Simulation summary

crystal & space group & functional & result \\
\hline
Mn$_{3}$Si$_{2}$O$_{9}$H$_{4}$ & P31m & PBE & highest magnetic moment on any atom 4.07 μ_B; saturation magnetization 0.30 T; energy by which FM order is favored over the best competing order -66 meV per magnetic atom \\
Cu$_{3}$TlS$_{2}$ & C2/m & r2SCAN & calculated band gap 0.55 eV \\